Calculated properties

compound  symmetry  system  method  remark  result
rhombohedral Bi2Se3  R-3m  Nb on Bi's site  HSE  a further charge may be stable; this method missed its lab check  highest thermodynamically stable charge state 2 e; lowest value of q among the stable charge states 0.00 e
Al8SbAs7  F-43m  point defect O(As), an ordered alloy, on the 24g site with 4 Al neighbours at a mean 2.47 Å  HSE  this method missed its lab check  highest thermodynamically stable charge state 1 e; lowest value of q among the stable charge states -1 e
C-type scandium oxide  -  point defect Br(O)  DD-RSH-CAM  a further charge may be stable; the carriers may be the host's own; a charge may not be stable; this method missed its lab check  highest thermodynamically stable charge state 5 e
InSb (indium antimonide)  -  point defect Ni(i)  DD-RSH-CAM  a lower state may be missing; a charge may not be stable; a further charge may be stable; this method missed its lab check  highest thermodynamically stable charge state 2 e
InAlP2  P-4m2  point defect Ru(i)  DD-RSH-CAM  a lower state may be missing; a further charge may be stable; this method missed its lab check  highest thermodynamically stable charge state 2 e
HfSiO4 (hafnium silicate)  I41/amd  point defect Pt(Hf)  r2SCAN with HSE06 band edges  a further charge may be stable  highest thermodynamically stable charge state 1 e; lowest value of q among the stable charge states -4 e
Ga7AlAs8  F-43m  Na on Ga's site, an ordered alloy, on the 24g site with 4 As neighbours at a mean 2.46 Å  HSE  a lower state may be missing; a further charge may be stable  highest thermodynamically stable charge state 0.00 e; lowest value of q among the stable charge states -2 e
monoclinic arsenic triselenide  P21/c  point defect Nb(As), on the 4e site with 3 Se neighbours at a mean 2.43 Å  DD-RSH-CAM  a further charge may be stable  highest thermodynamically stable charge state 2 e; lowest value of q among the stable charge states -2 e
MgZn3Se4  P-43m  point defect Cr(Zn), an ordered alloy  HSE  this method missed its lab check  highest thermodynamically stable charge state 1 e; lowest value of q among the stable charge states -1 e
GaAl3P4  P-43m  point defect C(i), an ordered alloy  DD-RSH-CAM  a lower state may be missing; this method missed its lab check  highest thermodynamically stable charge state 2 e; lowest value of q among the stable charge states -2 e
rhombohedral perovskite lanthanum aluminate  -  point defect C(La)  r2SCAN with HSE06 band edges  this method missed its lab check  highest thermodynamically stable charge state 1 e
cubic zinc sulfide  -  point defect W(i)  DD-RSH-CAM  a lower state may be missing; this method missed its lab check  highest thermodynamically stable charge state 3 e; lowest value of q among the stable charge states -1 e